Crystal & System & Theory & Remark & CH2 group charge (Hirshfeld) [e] & Lowest CH3 group spin population (Hirshfeld) & Highest spin population of a single CH3 unit from Hirshfeld analysis & min. Hirshfeld spin on one O atom & Highest Hirshfeld spin population among the oxygen atoms & Lowest Hirshfeld spin population on one C atom that bears no H \\
\hline
gaseous CH2=CMeCOOMe⁻ & doublet, anion of: methyl methacrylate & ωB97X-D3(BJ) & the ion is at best metastable & -0.28 & 0.01 & 0.02 & 0.03 & 0.16 & 0.12 \\